Computed values

GaN, (0001) biaxial strain, ε = +3% by DFT-r2SCAN -> strain energy 27.27 meV per atom, average in-plane stress (tensile positive) 12.25 GPa
AsIn2Sb (space group #115), (001) biaxial strain, ε = +1% by DFT (LDA) -> strain energy 1.115 meV per atom, average in-plane stress (tensile positive) 0.589 GPa
In2PAs (space group P-4m2), +1% uniaxial strain along [001] by GFN1-xTB (tight binding) -> strain energy 0.316 meV per atom, stress along the uniaxial loading direction (positive for tension) 0.377 GPa
TaNbP2 (space group Imm2), +3% shear strain between [010] and [001] by LAK -> strain energy 4.656 meV per atom, shearing stress 3.185 GPa
Zr3CN (space group R-3), -0.8% uniaxial strain along [0001] by PET-MAD-S 1.6 (machine-learned potential) -> strain energy 0.809 meV per atom, stress along the uniaxial loading direction (positive for tension) -2.127 GPa
Fe3Li3O8Pd (space group #166), (0001) biaxial strain, ε∥ = +1.6%, ε⊥ = 0 by MACE-MPA-0 (machine-learned potential) -> strain energy 5.493 meV per atom, average in-plane stress (tensile positive) 5.141 GPa
N3NbTi2 (space group #164), (0001) biaxial strain, ε = -1% by DFT-PBE (remark: doubtful) -> strain energy 3.509 meV per atom
AgKTe (space group #129), uniaxially strained by +1.5% along [100], zero transverse strain by DFT-PBE -> strain energy 0.934 meV per atom, stress along the uniaxial loading direction (positive for tension) 0.623 GPa
siderite (CFeO3) (space group #167), (0001) biaxial strain, ε = -0.8% by SevenNet-l3i5 (machine-learned potential) -> strain energy 0.933 meV per atom, average in-plane stress (tensile positive) -1.841 GPa
beta-F2Sn, +1% axial strain in the [100] direction by rev-vdW-DF2 -> strain energy -0.106 meV per atom, stress along the uniaxial loading direction (positive for tension) 0.102 GPa
O8SiTiZr2 (space group #119), (001) biaxial strain, ε = -1% by rigid-ion Morse (force field) -> strain energy 3.772 meV per atom, average in-plane stress (tensile positive) -5.281 GPa
HfNiSi (space group F-43m), +1.5% uniaxial strain along [001] by DFT-PBEsol -> strain energy 2.474 meV per atom, stress along the uniaxial loading direction (positive for tension) 3.417 GPa
NaBaHfBiO6 (space group F-43m), -0.75% uniaxial strain along [110] by CHGNet 0.3.0 (machine-learned potential) -> strain energy -1.340 meV per atom, stress along the uniaxial loading direction (positive for tension) -0.770 GPa
GaIn3O6 (space group #146), (0001) biaxial strain, ε = -1% by DFT-PBEsol -> strain energy 2.770 meV per atom, average in-plane stress (tensile positive) -3.512 GPa
AlB2InP4 (space group #38), +2% axial strain in the [001] direction by PET-MAD-S 1.6+D3(BJ) (machine-learned potential) -> strain energy 3.880 meV per atom, stress along the uniaxial loading direction (positive for tension) 3.762 GPa
O2Ti (space group #154), (0001) biaxial strain, ε = -1.5% by DFT-PBEsol -> strain energy 1.972 meV per atom, average in-plane stress (tensile positive) -0.977 GPa